According to HSE, the Zr_Hf-Ta_Hf complex in monoclinic HfO2 (charge -1, spin 1, about C1 symmetry, nucleus: Hf with 7 O at 2.04 to 2.26 Å, 3.4 Å from the atom with the most spin) has a spin density integrated over the atom's Voronoi cell of 0.016 electrons and a d-projected spin magnetization within the atom's PAW sphere of 0.015 electrons.